compound & space group & functional & result \\
\hline
Cl1 Mo1 O4 Tb1 & C2/m & DFT (r2SCAN) & average Bader volume of Tb 13.9 Å³; average Bader volume of Mo 11.0 Å³; average Bader volume of O 16.1 Å³; average Bader volume of Cl 30.8 Å³ \\
Pd7Pt & Fm-3m & DFT (r2SCAN) & average Bader volume of Pd 14.7 Å³; average Bader volume of Pt 17.0 Å³ \\
Pd8SnBi2 & C2/m & DFT (r2SCAN) & average Bader volume of Pd 16.9 Å³; average Bader volume of Sn 15.9 Å³; average Bader volume of Bi 20.1 Å³ \\
Zr4RuPd & Cmmm & DFT (r2SCAN) & Bader partial charge averaged over Zr sites 0.90 e; Bader partial charge averaged over Ru sites -1.76 e; Bader partial charge averaged over Pd sites -1.45 e \\